First-principles data

With ωB97M-V/SMD//B3LYP-D4, we obtain for the aqueous cleavage of the Sn-O bond of Sn(OH)3-OGa(OH)2(H2O) (a cluster model of an oxide of In, Ga, Zn or Sn, such as IGZO or ITO) by OH⁻ (explicit solvation by 3 extra waters, 1 molar etchant, hydrolytic mechanism) (remark: this method missed its lab check; includes the metal's uptake of water; the metal may hold too few waters; forms with a further bridge, which can be much lower, were left out) a Gibbs energy of the reactant complex relative to the separated reactants (25 °C) of -119.3 kJ/mol, a Gibbs energy of the transition state relative to the separated reactants (Sn-O breaks, 25 °C) of -73.3 kJ/mol and a Gibbs energy of the product complex relative to the separated reactants (25 °C) of -103.3 kJ/mol.

With RPBE ΔSCF on r2SCAN+rVV10 geometries, we obtain for a surface Ru atom (bonded to 9 Ru, and to N of the adsorbate; 0.1 Å above the adsorbate-free surface's top heavy atom) beside intact adsorbed NF3 on pristine ruthenium (0001) substrate (adsorbed at a surface density of 0.99 × 10¹⁴ per cm²) (remark: its lab check passed, but had no case like this; at best metastable, as a reacted form is lower) a core-level Ru 3d5/2 binding energy (from the Fermi level, calibrated to one measured line) of 279.81 eV and a core-level Ru 3d5/2 binding-energy shift (relative to the substrate's own line) of -0.18 eV.

With r2SCAN+rVV10 on rev-vdW-DF2 geometries, we obtain for an ordered monolayer of the alkyne C6H10 (R-C≡CH → RCC* + ½ H2, R = butyl) on pristine (0001) facet of Co (1-molecule cell, 4.76 molecules/nm²) (remark: not checked against measurements; uncertain by about 0.2 μB) a change in the ferromagnetic slab's spin moment on coating of -0.5 μB per molecule.

With r2SCAN-D4/SMD//B3LYP-D4 with 12 explicit outer waters, we obtain for the aqueous half-reaction [CoCl2(H2O)4]⁺ + e⁻ ⇌ [CoCl2(H2O)4] (remark: the method's mean absolute error on like measurements is 0.30 V) a standard reduction potential vs SHE of 1.08 V.

Calculations on gaseous BH3(NCMe) (name: (acetonitrile)trihydridoboron) with ωB97M-V//ωB97X-D3(BJ) yield a N 2p share of the extra electron's orbital in the relaxed anion of 34 %, a C 2p share of the extra electron's orbital in the relaxed anion of 33 %, a C 2s share of the extra electron's orbital in the relaxed anion of 11 %, a H 1s share of the extra electron's orbital in the relaxed anion of 10 %, a share of the extra electron's orbital in the relaxed anion that lies outside the free atoms' occupied shells of 12 % and a root-mean-square radius of the extra electron's orbital in the relaxed anion of 1.9 Å.

Calculations on an isolated ruthenium adatom on the (111) surface of rhodium subjected to 3% tensile biaxial strain with transition-state theory on r2SCAN+rVV10 with PBEsol's prefactor (remark: not checked against measurements; functionals disagree on its spin; the slab's magnetism may be an artefact) yield a rate per path of hopping in the easiest direction (25 °C) of 1.2e+09 s⁻¹, a rate per path of hopping in the easiest direction (100 °C) of 6.5e+09 s⁻¹, a rate per path of hopping in the easiest direction (250 °C) of 4.3e+10 s⁻¹ and a rate per path of hopping in the easiest direction (400 °C) of 1.2e+11 s⁻¹.

Calculations on MoOCl4* → MoOCl3* + Cl* on Mo(321) precovered with 10.8 O/nm² (slab area 1.11 × 10⁻¹⁴ cm² per cell) with rev-vdW-DF2 (remark: the barrier may be too high, as the path starts above the reactants' lowest state; the layer rearranges into a higher form than its reference, and a lower one may exist) yield a Mo-Cl distance in the transition state (breaking bond) of 3.05 Å, a magnitude of the transition state's imaginary frequency (rigid slab) of 101 cm-1, a net Bader charge on the adsorbate in the transition state of -1.76 e and a zero-point correction to the forward barrier of -0.01 eV.

Calculations on Ir3Lu2Si5 (space group Ibam) (crystal structure from r2SCAN, cell edges c, a, b in order of increasing length) with DFT-PBEsol yield a product ρλ of resistivity and mean free path (constant mean free path, along a) of 34.0 ×10⁻¹⁶ Ω m², a product ρλ of resistivity and mean free path (constant mean free path, along b) of 30.6 ×10⁻¹⁶ Ω m², a product ρλ of resistivity and mean free path (constant mean free path, along c) of 23.1 ×10⁻¹⁶ Ω m² and a product ρλ of resistivity and mean free path (constant mean free path, from the conductivity's mean over directions) of 28.5 ×10⁻¹⁶ Ω m².

With RPBE on r2SCAN+rVV10 geometries, we obtain for isolated Fe atom on defective free-standing ML InSe (one V_Se, upper face) (remark: the same calculation in r2SCAN+rVV10 missed its lab check) a binding energy (at its deepest site, against the free atom, positive if bound) of 3.34 eV, an energy relative to the free atom (at the transition state for passing through) of -1.33 eV, an energy relative to an adatom on the pristine sheet (at its deepest site) of -1.98 eV and an energy relative to an adatom on the pristine sheet (at the transition state for passing through) of 0.03 eV.

Calculations on a surface O atom (bonded to H and Si, and to Hf of the adsorbate; 0.1 Å above the adsorbate-free surface's top heavy atom) beside the adsorbed product of the step B-O-H* + HfCl4 → B-O-HfCl3* + HCl (earlier: BCl3 binds at O-H and loses Cl as HCl, then H2O replaces the grafted group's Cl with OH, releasing HCl (twice)) on α-cristobalite SiO2(101) surface with 4.9 single silanol groups per nm² (adsorbed at a surface density of 0.61 × 10¹⁴ per cm²) with r2SCAN ΔSCF on r2SCAN+rVV10 geometries (remark: its lab check passed, but had no case like this; the product may have lower forms) yield a core-level O 1s binding energy (from the vacuum level of the adsorbate-free surface, calibrated to one measured line) of 539.12 eV, a core-level O 1s binding-energy shift (relative to the substrate's own line) of 1.15 eV, an initial-state part of the O 1s shift (relative to the substrate's own line) of 1.06 eV and a final-state (screening) part of the O 1s shift (relative to the substrate's own line) of 0.09 eV.

Calculations on interstitial H near Si3N4-covered polar faces of Al0.25Ga0.75N (1.4 Å into the amorphous Si3N4 from interface 1, the metal face, (0001), of Al0.25Ga0.75N against Si3N4, bonded to 1 N at charge +1, bonded to 1 Si at charge -1) with HISS (remark: one site in one model; the defect moves or rebonds away from this site; the H stays a proton, with its electrons on the stack's own atoms; the same calculation in HSE06 missed its lab check) yield an effective correlation energy U (charge 0) of -1.79 eV.

With ωB97M-V//r2SCAN+rVV10, we obtain for H2O on the clean SrO-terminated tetragonal SrTiO3(001) surface (molecular adsorption, coverage 0.83 nm⁻²) (remark: the real surface's reconstruction is left out; at best metastable, as a reacted form is lower in r2SCAN+rVV10) an adsorption energy (negative if bound) of -0.99 eV.

With r2SCAN on r2SCAN+rVV10 geometries, we obtain for a surface Ir atom (bonded to O and 9 Ir, and to Sn of the adsorbate; 1.2 Å below the adsorbate-free surface's top heavy atom) beside intact adsorbed Sn(NMe2)4 on Ir(111)-(2×2) with 0.25 ML of O in fcc sites (adsorbed at a surface density of 0.98 × 10¹⁴ per cm²) (remark: partly dissociated, with a bond stretched by over 18%) a Bader charge of Ir (ground state) of 0.01 e and a Bader charge of Ir (with the core hole, counting its charge) of -0.14 e.

Calculations on the reaction SiH3* → SiH2* + H* on Si-terminated tetragonal MoSi2(112) with rev-vdW-DF2 (remark: this method missed its lab check; the saddle has no imaginary mode on a rigid slab) yield an activation barrier from the adsorbed reactant of 0.28 eV.

Calculations on an extra Bi atom in organosilicate glass (SiCOH) with one methyl group to each Si (charge 0, mean over cells) with PBEsol on r2SCAN geometries (remark: not checked against measurements; the glass is a bond-switching model) yield a barrier to migrate 10 Å from its lowest site of 1.34 eV.

Calculations on a molybdenum interstitial in bixbyite dysprosium oxide (chemical potentials referenced to the elemental phases) with rev-vdW-DF2 with HSE06 band edges (remark: a lower state may be missing; the guest's 4f shell is frozen; not checked against measurements) yield a formation energy with Fermi level in mid gap of 3.64 eV and a most stable charge with Fermi level in mid gap of 2 e.